PbHg2S2Se in Cmc21
functional: PET-OMat-S (machine-learned potential)
bulk modulus B0: 39 GPa

B2 TiRu
functional: r²SCAN
bulk modulus B0: 230 GPa

PbMgSe2 in Pmmn
functional: rev-vdW-DF2
bulk modulus B0: 24 GPa

BaTaP2 in R-3m
functional: PET-OMat-S (machine-learned potential)
bulk modulus B0: 84 GPa

Sr2LuInTe4 in P2/m, using the Sr2LaInTe4 cell parameters
functional: r²SCAN
bulk modulus B0: 27 GPa

Li3NbSeTe3 in R3m
functional: r²SCAN
bulk modulus B0: 9 GPa

ScMn2 in Fd-3m, using the ScOs2 cell parameters
functional: MACE-MPA-0 (machine-learned potential)
bulk modulus B0: 36 GPa

carbon dioxide in P42/mnm, under 4 GPa
functional: DFT-LDA
bulk modulus B0: 40 GPa
measured: CO2 (I, Pa-3) at ambient pressure: bulk modulus = 6.1 GPa